compound	space group	system	functional	remark	result
interstitial Mg in amorphous W2C	-	relaxed from the largest voids, mean over sites	PBEsol on r2SCAN geometries	not checked against measurements; a learned potential made the glass; an estimate, as the glass settled further at some sites	solution energy (against bulk Mg) 0.98 eV
interstitial Mo in low-density vitreous SiO2	-	charge 0, mean over cells' lowest sites	r2SCAN	this method missed its lab check; the glass is a bond-switching model	distance from Mo to its nearest atom 1.98 Å
HfZrO4	Pc	Al on Zr's site next to a vacancy of O, polar orthorhombic phase, Hf and Zr in alternate (001) planes, charge 0, spin 1/2, on the O site with 2 Hf and 2 Zr at a mean 2.19 Å, about C1 symmetry, nucleus: O with 2 Hf at 2.11 to 2.19 Å and 2 Zr at 2.19 to 2.36 Å, 4.11 Å from the atom with the most spin	r2SCAN on HSE06 geometries	in a test radical the isotropic part was over 25% off the all-electron value	isotropic ¹⁷O hyperfine coupling a -10.2 MHz; axial ¹⁷O hyperfine coupling b (A∥ = a + 2b) -3.18 MHz
molybdenum	No. 229	cleavage fracture on a (100) plane decorated with Ru_Mo substitutional defects, 2.52 Ru per nm² or 1 per 4 primitive cells of the plane, neutral cell, cut between atomic planes 1.58 Å apart	r2SCAN+rVV10 on r2SCAN geometries	not checked against measurements; r2SCAN probably overstates the clean faces' magnetism	relaxed work of separation (both faces together) 7.00 J/m²
supported Ta_5 cluster on NH2- and NH-covered β-Si3N4(10-10) (4.5 and 4.5 per nm², respectively)	-	-	r2SCAN+rVV10	this method missed its lab check; reactions weren't searched for, so a lower one may exist	energy of a form that breaks surface bonds, relative to the lowest intact form -1.45 eV
non-crystalline Ga-Zn oxide of metal composition Ga:Zn = 1:5	-	O atom (bonded to 1 Ga and 2 Zn at 1.83 to 1.96 Å), defect-free, quenched sample 4	r2SCAN	such values missed their lab check; a learned potential made the glass	quadrupole coupling C_Q of ¹⁷O 4.79 MHz; field-gradient asymmetry η 0.53
hexagonal gallium nitride	-	Mn–F defect pair (Mn_Ga–F_i), charge 0, spin 3/2, about Cs symmetry, nucleus: Mn with 1 F at 1.82 Å and 4 N at 1.92 to 2.02 Å, part of the defect and with the most spin	r2SCAN on HSE06 geometries	-	net spin on the atom (in its Voronoi cell) 3.022 electrons
orthorhombic-phase Hf0.5Zr0.5O2 with TiN(111) top and bottom electrodes	-	N atom (bonded to 2 Ti at 2.10 to 2.16 Å and 3 Zr at 2.16 to 2.26 Å; 2.4 Å from the defect's centre; 1.3 Å outside the electrode's outer plane that the polarization points towards) at a Ti vacancy (in the electrode's outer plane that the polarization points towards) in a stack	LAK ΔSCF on r2SCAN geometries	atoms' shifts narrowly missed their lab check; one small model of the interface; atoms move off their sites; the stack's own moments are left out	core-level N 1s binding-energy shift (relative to the same atom without the defect) -0.61 eV
indium gallium zinc oxide	No. 160	Ce replacing Zn, ordered model, charge +2	r2SCAN	-	on-site force constant of Ce (softest direction) 18.4 eV/Å²; on-site force constant of Ce (intermediate direction) 18.4 eV/Å²; on-site force constant of Ce (stiffest direction) 24.6 eV/Å²
iridium	No. 225	randomly distributed substitutional Ta on Ir sites, 2.9 per 100 lattice sites	LDA on PBEsol geometries	-	density of states at the Fermi level 0.87 states/(eV atom)
clean Ru(0001)	-	C atom (bonded to 4 C; C-C 1.52 to 1.55 Å) of intact adsorbed 2,2,6,6-tetramethyl-3,5-heptanedione (enol), coverage 0.63 per nm²	RPBE ΔSCF on r2SCAN+rVV10 geometries	not checked against measurements	core-level C 1s binding-energy shift (relative to C bonded to 4 C in gaseous Hthd, 1.53, 1.53, 1.54 and 1.54 Å from its heavy neighbours, after adding the adsorbate-free surface's work function) -0.88 eV
2H-tungsten diselenide	-	vacancy–H defect pair (V_Se–H_i), 2H polytype, at the measured lattice, charge 0, Cs symmetry, local vibrational mode: the 3rd highest of 3, a bend or wag of H across its bonds to W and W	RPBE	-	harmonic wavenumber 339 cm-1
one F atom on free-standing graphene with a single C vacancy whose 3 rim atoms are replaced by N	-	-	RPBE-D3(0) on r2SCAN+rVV10 geometries	barely checked against measurements	binding energy (at its deepest site, against the free atom, positive if bound) 2.48 eV; energy relative to ½ F2 (at its deepest site) -1.51 eV; energy relative to an adatom on the pristine sheet (at its deepest site) -0.95 eV
SnO2 with an amorphous structure	-	one He atom	transition-state theory on r2SCAN+rVV10	not checked against measurements; a learned potential made the glass; uncertain by an order of magnitude or more; a real film may be far more permeable	log10 of the permeability in mol/(m s Pa) (dilute gas, 25 °C, median over 5 cells) -42.3; log10 of the permeability in mol/(m s Pa) (dilute gas, 200 °C, median over 5 cells) -31.5; log10 of the permeability in mol/(m s Pa) (dilute gas, 400 °C, median over 5 cells) -26.1
gas-phase ion-pair formation e⁻ + MnCp(CO)(SMe2) → MnCp(SMe2)⁻ (as loosely held pieces) + CO⁺ + e⁻	-	-	ωB97M-V//ωB97X-D3(BJ)	not checked against measurements	thermochemical threshold energy at 0 K 14.54 eV
hydroxylated m-HfO2(-111) slab carrying 2.3 terminal OH and 2.3 bridging OH groups per square nanometre	-	reaction O-H* + GeCl4 → O-GeCl3* + HCl (first ligand exchange), 1.31 nm² cell	HSE06-D3(BJ)//r2SCAN+rVV10	-	calculated gap of the thin slab with its surface states (before the step) 5.93 eV; highest occupied level of the slab (before the step, relative to vacuum) -7.75 eV; lowest unoccupied level of the slab (before the step, relative to vacuum) -1.82 eV
the first transition state in the aqueous cleavage of the Si-N bond of SiF2-NH in the ring SiF2NH(SiH2NH) (a cluster model of silicon nitride) by HF with H3O⁺	-	3 further explicit waters, etchant at 1 mol/L, its parts already together, associative path; at this point: Si-F forms and H transfer	B3LYP-D4/C-PCM	-	Si-N distance (bond to the leaving group) 1.701 Å; magnitude of the imaginary frequency 136 cm-1; Si-F distance (forming bond) 2.458 Å; angle between the forming bond and the bond to the leaving group 166 degrees
4H-SiC(11-20) passivated with hydrogen except at the sites involved	-	reaction SiH2(g) + CH3* → CH2(SiH3)* (insertion in a surface bond) at a surface Si atom, a neighbouring C bears H, 1.07 nm² cell	r2SCAN+rVV10	-	zero-point correction to the activation barrier (from the adsorbed state) -0.06 eV; zero-point correction to the transition-state energy (relative to the separated reactants) 0.01 eV; zero-point correction to the adsorption energy before reaction 0.07 eV; zero-point correction to the reaction energy (from the separated reactants to the product) 0.10 eV
hydrogen-terminated germanium (110) with one Ge-H bond per top-layer atom	-	etch step (*Ge)(*GeH)GeCl2 + HCl(g) → (*Ge)GeCl3 + *GeH2 (HCl breaking the Ge-Ge chain bond; once the site has reacted with 1 HCl), 1.36 nm² cell	HSE06-D3(BJ)//r2SCAN+rVV10	r2SCAN+rVV10 missed its lab check on barriers; a higher saddle may lie on the way; other bonds change too; the saddle covers only a later part of the step	activation barrier (from the adsorbed state) 1.75 eV; transition-state energy (relative to the separated reactants) 1.44 eV
indium arsenide	No. 216	Li interstitial at the (111) ISF, charge +1	r2SCAN (VASP)	not checked against measurements; uncertain by about 0.005 eV from the potential step across the fault	segregation energy (on the lowest site in the fault, negative if bound, from the side of the polar fault on which the guest's energy is lower) 0.159 eV; segregation energy (on the lowest site near the fault, negative if bound, from the side of the polar fault on which the guest's energy is lower) -0.002 eV
amorphous In-Ga oxide (In:Ga = 2:1)	-	Ga atom (with a share of the trapped electrons; neighbours O at 1.82, 1.95 and 2.02 Å; nearest metal Ga at 2.49 Å; 2.31 Å from the defect) at an O vacancy holding one H (charge -1; as H on metal; the missing O was bonded to 2 In and 2 Ga; nearest metals In at 1.9 Å, Ga at 2.1 Å, In at 2.2 Å, Ga at 2.3 Å and Ga at 3.4 Å)	HSE06 on r2SCAN geometries	such values missed their lab check; a learned potential made the glass; it may ionize in a larger cell; metals trap two of the electrons, and in HSE06 such forms are almost never as stable as charge +1; includes a lasting rearrangement of the glass; the sign means little, as η is near 1	quadrupole coupling C_Q of ⁷¹Ga 26.9 MHz; field-gradient asymmetry η 0.93
HfAl2O5 with an amorphous structure	-	reaction Hf-O + NH3 → Hf-NH2 + H-O of one molecule with one Hf-O bond, at one 2 Å bond picked as typical, with the attacked Hf bonded to 7 O, and the leaving O to 1 Al and 2 Hf at angles of 103° and 121° to the bond	PBE0-D3(BJ) on r2SCAN+rVV10 geometries	the same calculation in r2SCAN+rVV10 missed its lab check on reaction energies; a learned potential made the glass; other bonds change too; the search is unsure in glasses with a metal; the attacked bond doesn't fully break	reaction energy (from the free gas and the empty glass, negative if favourable) 1.44 eV
zircon (ZrSiO4)	-	Si vacancy, net spin 1 μB at charge -1 and 0 μB at charge -2, in a metastable form at charge -2	HSE06	one charge is never the lowest (negative U); one vibration describes it poorly; from an extrapolated curve; such barriers missed their lab check, and real ones can be far lower	classical capture barrier from the configuration-coordinate curves (hole capture at charge -2) 0.98 eV
hydroxylated α-cristobalite SiO2(101) (single silanols, 4.9 OH/nm²)	-	band of the rock of CH3 bonded to N (the 3rd highest in wavenumber of 3 such; 2 modes per cell) at the reacting site before the step O-Hf(C5H5)(NMe2)(OH)* + H2O → O-Hf(C5H5)(OH)2* + HNMe2 (earlier: HfCp(NMe2)3 binds at O-H and loses NMe2 as HNMe2, then H2O replaces the grafted group's NMe2 with OH, releasing HNMe2), 1.6 nm² cell	PBEsol	not checked against measurements	infrared intensity (per cell, field normal to the surface) 0.1 km/mol